Calculated properties

formula; case; functional; remark; excess energy normalised to surface area, averaged over both sides, taking the crystal and free HCl and H2O at 0 K as zero [J/m^2]; E_rel w.r.t. bulk monoclinic P21/c, HCl(g) and H2O(g) at 0 K [meV per cation]; ΔE per O → 2 Cl exchange vs. the bare slab (HCl in, H2O out, negative if favorable) [eV]
slab model of the orthorhombic Pca21 ZrO2 (111) surface (free-standing, 5 cation layers); top and bottom surfaces each losing 1 O per 46 Å² cell and gaining 2 Cl per O lost, polar direction c; one-shot HSE06 on r2SCAN+rVV10 orbitals and geometries; "not checked against measurements; includes the effect of the field from its faces' net charge; it may have no barrier to the lower form; only metastable"; 0.656; 249.6; -1.685